With DFT-LDA, we obtain for Zr6MnSnPb (P-6) a N(E) within ~0.4 eV of EF of 1.003 states/eV per atom and an energy relative to the composition-weighted average of Zr6MnSn2 and Zr6MnPb2 in their P-62m forms of -0.250 meV per atom. Experimentally, Fe3O4 (Fd-3m) has an ordered moment of 3.7 μB (powder, for Fe, 298 K, B (octahedral) site, room temperature uncertain). With vdW-DF-cx, we obtain for magnetite (Fe3O4) (Fd-3m) a N(E) within ~0.4 eV of EF of 1.153 states/eV per atom, a degree of spin polarisation around EF of -23.93 % and a max. atomic spin moment ms of 3.715 μB. Calculations on carbon-site boron (B_{C}) (next to 2 Al) in tetragonal Al3Y5C4 (P4/mbm) (B doping level: 6.25%) with HSE yield a N(E) within ~0.4 eV of EF of 0.214 states/eV per atom. With SCAN+rVV10, we obtain for a neutral vacant carbon site (Vac_{C}) (site 6 of 7) in rhombohedral Sn2Si6C7Ge (R3m) (48-atom supercell) a N(E) within ~0.4 eV of EF of 0.116 states/eV per atom. With sX-LDA, we obtain for P substituting for Te (next to 4 Te) in BiSbTe3 (C2/m) (16.7% P) a N(E) within ~0.4 eV of EF of 0.380 states/eV per atom. With HSE, we obtain for cubic RuWTa2 (Fm-3m) (remark: doubtful) a N(E) within ~0.4 eV of EF of 0.193 states/eV per atom. With PBEsol+D3(BJ)-ATM, we obtain for NbO-type MoN a N(E) within ~0.4 eV of EF of 0.362 states/eV per atom. Calculations on neutral antisite calcium on the lanthanum sublattice (Ca_{La}) (site 1 of 2) in tetragonal Ag5La4Ca (P4/mmm) (40-atom supercell) with HSEsol yield a N(E) within ~0.4 eV of EF of 0.688 states/eV per atom. With GGA-PBEsol, we obtain for orthorhombic Al3Ni2PtCo2 (Cmmm) a N(E) within ~0.4 eV of EF of 0.840 states/eV per atom. Calculations on neutral antisite niobium on the silicon sublattice (Nb_{Si}) (10-fold site) in orthorhombic NbTi2Si6 (C222) (36-atom supercell) with r²SCAN+SOC yield a N(E) within ~0.4 eV of EF of 0.355 states/eV per atom. With r²SCAN+SOC, we obtain for Cu substituting for Ag in Pd5Au2Ag (Pbam) (1 in 4) a N(E) within ~0.4 eV of EF of 1.008 states/eV per atom. With rMS-RPBEl, we obtain for a neutral Se vacancy (site 5 of 5) in Hf2Zr2Se5Te3 (P3m1) (36-atom cell) a N(E) within ~0.4 eV of EF of 0.339 states/eV per atom. With WC, we obtain for tetragonal RhNb (P4/mmm) a N(E) within ~0.4 eV of EF of 0.848 states/eV per atom. With GGA-PBEsol, we obtain for a neutral vacant platinum site (Vac_{Pt}) in trigonal Ga2AuPt (P-3m1) (36-atom supercell) a N(E) within ~0.4 eV of EF of 0.370 states/eV per atom. Calculations on Ga substituting for Ge in CaScCu2Ge2 (P-3m1) (12.5% Ga) with HSE yield a N(E) within ~0.4 eV of EF of 0.276 states/eV per atom. Calculations on palladium-site platinum (Pt_{Pd}) (site 1 of 5) in tetragonal Pd14MgSb (P4/mmm) (1 out of 28) with WC yield a N(E) within ~0.4 eV of EF of 1.192 states/eV per atom. With HSE, we obtain for carbon-site germanium (Ge_{C}) (next to 3 Hf and 3 V) in trigonal VHf2C3 (P-3m1) (1 out of 12) a N(E) within ~0.4 eV of EF of 0.231 states/eV per atom. Calculations on calcium-site europium (Eu_{Ca}) in monoclinic Pd4Mg8Ca (C2/m) (1 out of 4) with GGA-PBEsol yield a N(E) within ~0.4 eV of EF of 0.537 states/eV per atom, a degree of spin polarisation around EF of 22.18 %, a total magnetic moment per cell of 7.353 μB and a max. atomic spin moment ms of 6.844 μB. Calculations on niobium-site molybdenum (Mo_{Nb}) (12-fold site) in tetragonal Nb5Te4 (I4/m) (1 out of 15) with optPBE-vdW (remark: doubtful: the cells may differ in a second way, such as a distortion that only some of them made, so their differences needn't come from the stated change) yield a N(E) within ~0.4 eV of EF of 0.480 states/eV per atom. Calculations on magnesium-site lithium (Li_{Mg}) in orthorhombic AgMgBa (Pnma) (1 out of 8) with MS0 yield a N(E) within ~0.4 eV of EF of 0.670 states/eV per atom. With r²SCAN+D3(BJ)-ATM, we obtain for selenium-site sulfur (S_{Se}) (site 1 of 3) in monoclinic Sc8As3Se4 (C2/m) (S doping level: 25%) a N(E) within ~0.4 eV of EF of 0.454 states/eV per atom. Calculations on tetragonal Al5CuHf (P4/mmm) with HISS yield a N(E) within ~0.4 eV of EF of 0.334 states/eV per atom. With r²SCAN+SOC, we obtain for tetragonal AuY8Ge5 (I-4) a N(E) within ~0.4 eV of EF of 0.456 states/eV per atom. Calculations on neutral antisite nitrogen on the carbon sublattice (N_{C}) in monoclinic Ta4CN (C2/m) (36-atom supercell) with GGA-PBEsol yield a N(E) within ~0.4 eV of EF of 0.376 states/eV per atom.